| Crystal | Space group | Case | Method | Remark | Result | experiment |
|---|---|---|---|---|---|---|
| ZrHf3S7Se | P3m1, #156 | neutral V_S (site 4 of 7), 36-site supercell, all Δμ = 0 relative to the elemental phases | rVV10 | - | E_f 4.1 eV | - |
| Mo4SSe5Te2 | P1 | neutral S-on-Mo antisite (site 1 of 4), 24-atom cell | HSE06 | doubtful | theoretical maximum gap around the Fermi energy 0.396 eV; theoretical gap between the highest occupied and lowest unoccupied levels 0.396 eV | - |
| GaAlZn2Au4La2 | C222, #21 | - | MACE-MPA-0 (machine-learned potential) | - | bulk elastic modulus 80 GPa | - |
| (1 0 1) PdRuTi4 surface | P4/mmm, #123 | thickness t = 8.7 Å | r²SCAN | - | mean nearest-neighbor separation 2.607 Å; slab thickness between the outermost nuclei 7.662 Å; min. internuclear distance 2.415 Å | - |
| Mn2Ge | P63/mmc | (10-10) surface, 14.2 Å film | HISS | - | magnetic moment per atom 2.4 μB/atom | - |
| TaNi5 | Cmmm | - | EAM (force field) | - | lowest optical-branch frequency at the BZ center (negative for an imaginary mode) 138.6 cm^-1 | - |
| carbon nitride imide (HC2N3) | - | (1 1 0) face, thickness t = 3.9 Å | PBEsol | - | surface energy per unit area 0.4 J/m2 | - |
| (0 1 0) Ca2SrTe3 surface | Immm, #71 | thickness t = 12.8 Å | optB88-vdW | doubtful: it includes the strain energy of another functional's geometry | surface energy per unit area 0.4 J/m2 | - |
| Hg2SiS4 | I-4, #82 | Bi_Hg (site 2 of 2), substitution level 1/10 | HSE06 | - | theoretical maximum gap around the Fermi energy 1.905 eV; theoretical gap between the highest occupied and lowest unoccupied levels 0.000 eV | - |
| AuK2Br4 | P4/mmm, #123 | - | rSCAN | - | formation enthalpy -1.3 eV/atom | - |
| W3NbSe5Te3 | Cm, #8 | neutral V_Se (site 1 of 5), cell size N_atoms = 24 | HSE03 | - | electronic density of states near the Fermi level (within about 0.4 eV) 0.247 states/eV per atom | - |
| MnPSe4 | C2/m, #12 | - | GAM | - | electronic density of states near the Fermi level (within about 0.2 eV) 0.352 states/eV per atom; spin polarization P close to the Fermi level 12.30 %; largest single-site spin moment (m_max) 3.272 Bohr magnetons | - |
| Zn7MgS5Se3 | Cm, #8 | neutral V_Zn (site 1 of 7), 32-site supercell, all Δμ = 0 relative to the elemental phases | r²SCAN | - | E_f 4.0 eV | - |
| pyrite-type lead dioxide | - | Al_Pb, substitution level 1/16 | Hartree-Fock | - | theoretical maximum gap around the Fermi energy 5.865 eV; theoretical gap between the highest occupied and lowest unoccupied levels 5.865 eV | undoped PbO2 (β, P42/mnm): optical gap = 1.7 eV |
| cubic yttrium oxide | - | As_O, substitution level 1/24 | HSE06 | - | lattice parameter a 10.68 Å; volume change per atom 2.663 % | - |
| Hf2ZrS3Se3 | P31m | sheet, 3 layers | r²SCAN | - | m_h* (harmonic average over directions) 0.231 m_e | - |
| ZrHfCl4Br4 | P2, #3 | - | LDA | doubtful: it includes the strain energy of another functional's geometry | formation enthalpy -1.9 eV/atom | - |
| RuVTiSi2 | Pmc21, #26 | - | PET-OMat-S (machine-learned potential) | - | formation enthalpy -0.6 eV/atom | - |
| AgCu5Sc4 | Amm2, #38 | - | PBEsol | - | mean atomic volume 16 Å^3/atom | - |
| diyttrium carbide (Y2C) | P-3m1, #164 | (11-20) face, thickness t = 8.9 Å | r²SCAN | - | mean nearest-neighbor separation 2.335 Å; slab thickness between the outermost nuclei 7.189 Å; min. internuclear distance 2.282 Å | - |
| (0 1 0) MnZrGe surface | Pnma, #62 | thickness t = 7.4 Å | rev-vdW-DF2 | - | electronic density of states near the Fermi level (within about 0.2 eV) 0.883 states/eV per atom; spin polarization P close to the Fermi level -4.15 %; largest single-site spin moment (m_max) 3.144 Bohr magnetons | - |
| AlInCu2Pt2Ti2 | P-4m2, #115 | - | r²SCAN | - | electronic density of states near the Fermi level (within about 0.4 eV) 0.413 states/eV per atom | - |
| BaRhCu2 | R-3m | - | PET-OMAD-S (machine-learned potential) | - | G_VRH 23.75 GPa; aggregate Young's modulus Y (VRH) 63.84 GPa; stiffness matrix element C11 160.6 GPa; stiffness matrix element C12 78.11 GPa; stiffness matrix element C13 17.23 GPa; stiffness matrix element C33 103.5 GPa | - |
| Rh6ScAs4 | P-6m2, #187 | neutral V_As (9-fold site), 33-site supercell, all Δμ = 0 relative to the elemental phases | PBEsol | - | E_f 2.6 eV | - |